Computed values

r²SCAN predicts that the (010) surface of CeNi4Si (Cmmm) (ending in CeSi over Ni) has an electron work function of 3.1 eV.
r2SCAN with HSE06 band edges gives v_Ag in Ag2BeGeSe4 (I-4) (at (0, 0, 0), Wyckoff 2a) a (0/-) thermodynamic transition level above the valence band edge of 0.06 eV and a (0/-) thermodynamic transition level below the conduction band edge of 1.64 eV.
r2SCAN with HSE06 band edges gives v_O in Zn2SnO4 (zinc orthostannate) (Cmmm) (4j, frac. coords. 0 0.28 0.5) (remark: further charges may be stable) a zero-phonon line for hole capture in charge state 0 of 1.75 eV, a structural relaxation energy after a defect of charge 0 captures a hole of 0.83 eV, a mean energy of the phonons coupled to hole capture by a centre of charge 0 of 33 meV, a lower bound to the Huang-Rhys S factor for hole capture at a centre in charge state 0 of 24.8, a classical energy barrier for hole capture by multiphonon emission at charge 0 of 0.26 eV and a peak emission energy Eem for hole capture at charge 0 (if radiative) of 0.92 eV.
PBE0 predicts that the Sc_Hf-Ba_Hf associate in monoclinic hafnium oxide (P21/c) has a binding energy Eb (Ba_Hf^{2-} + Sc_Hf^{-} → (Ba_Hf-Sc_Hf)^{3-}, > 0 is attractive) of -0.21 eV.
r2SCAN+U+rVV10 gives MnSn2F6 (P-3m1) an exfoliation energy per unit area of 17.1 meV Å⁻², an E_exfoliation of 59 meV/atom, an interlayer binding energy without relaxation of the isolated layer of 36.7 meV Å⁻² and a monolayer E_vac − E_VBM of 5.26 eV.
r2SCAN with HSE06 band edges predicts that interstitial O in celestine (SrSO4) (Pnma) (in the growth that favours it most) has an E_form at the VBM (q = +2) of 1.55 eV, an E_form at the VBM (q = +1) of 2.13 eV, an E_form at the VBM (q = 0) of 3.60 eV, an E_form at the VBM (q = -1) of 7.32 eV and an E_form at the VBM (q = -2) of 10.81 eV.
r²SCAN gives a random alloy of Gd0.667Y2.333GaO6 (Cmc21) an E_mix of 1.1 meV/atom, a mixing enthalpy interaction parameter of 0.021 eV per shared site, a net spin moment ms of 0.00 μB per atom, a ρ of 5.93 g/cm³ and a unit-cell volume increase over the Vegard value of 0.0 %.
HSE predicts that Ce_Cd in Cd2OSe (I-42d) (remark: further charges may be stable) has a (2+/+) thermodynamic transition level above the valence band edge of 0.41 eV and a (2+/+) thermodynamic transition level below the conduction band edge of 0.42 eV.